Calculated properties

Q: What does r²SCAN give for the (100) surface of Sr2GdO4 [Pbam] (9.2 Å film)?
A: The electron affinity is 5.18 eV.

Q: What does GGA-PBEsol give for Zr₂GaC MAX phase?
A: The energy of formation is -0.81 eV per atom.

Task: estimate the r²SCAN result for orthorhombic LaCe₂Fe₃Ge₉ [Fmm2].
Answer: energy of formation -0.40 eV per atom

Task: estimate the PBEsol+D3 result for Ga_Si in monoclinic Sr₂SiCN₄ [C2/m] (substituted fraction x = 1/4).
Answer: net spin moment of the cell 1 μB and largest spin moment on one atom 0.337 μB